* monolayer GaSe-type AlSe on a polar monolayer of CuInP2Se6, √3×√3 on 1×1 cells, rotated by 30°, the polar layer strained to fit: r2SCAN+rVV10 (remark: not checked against measurements) biaxial strain of the CuInP2Se6 layer 1.00 %, magnitude of the electrostatic potential step across a lone CuInP2Se6 layer on this lattice 0.373 V, biaxial strain of the GaSe-type AlSe layer 0.00 %